compound, system, theory, remark, result
gas-phase reaction [InMe2(OtBu)]2 → 2 InMe2(OtBu), -, a collision-limit estimate on ωB97M(2)//PBE0-D3(BJ), not checked against measurements, log10 of an upper bound on the high-pressure rate constant in s⁻¹ at 200 °C -3.3; log10 of an upper bound on the high-pressure rate constant in s⁻¹ at 300 °C 0.9; log10 of an upper bound on the high-pressure rate constant in s⁻¹ at 400 °C 3.8
gaseous CrS3, name: chromium trisulfide, CCSD(T)//ωB97X-D3(BJ), not checked against measurements, adiabatic EA 3.68 eV
pristine CoSi2(111) terminated by a complete Si–Co–Si triple layer, "surface Co atom (bonded to H and 7 Si; 0.5 Å below the adsorbate-free surface's top heavy atom) beside reacted SiH4 (split into SiH3 (on Co) and H (on Co and Si)), surface coverage 0.91 nm⁻²", r²SCAN ΔSCF on r²SCAN+rVV10 geometries, "its lab check passed, but had no case like this; other products may be lower", cobalt 2p3/2 core-electron binding energy shift (ΔCEBE) from the same level in the substrate -0.11 eV; initial-state contribution to the Co 2p3/2 core-level shift relative to the substrate peak 0.04 eV; final-state (screening) contribution to the Co 2p3/2 binding energy shift from the substrate line -0.15 eV
clean Cu(111), "reaction [C8H20NSi]* + HfCl4 → Cl* + [C8H20NSi]HfCl3* at a full inhibitor layer of butyl(dimethylamino)dimethylsilane (bound by SiMe2(nBu)(NMe2) → SiC8H20N* + ½ H2; 1.3 per nm²), 10 Pa gas pressure, 1.48 nm² cell", transition-state theory on rev-vdW-DF2//r²SCAN+rVV10, "not checked against measurements; the product can fall back, so it assumes a further step that takes 1 s; with estimated vibrations", "log10 of the net turnover frequency in s⁻¹ at 150 °C, neglecting competing reactions -17.8; log10 of the net turnover frequency in s⁻¹ at 250 °C, neglecting competing reactions -16.7; log10 of the net turnover frequency in s⁻¹ at 350 °C, neglecting competing reactions -16.0"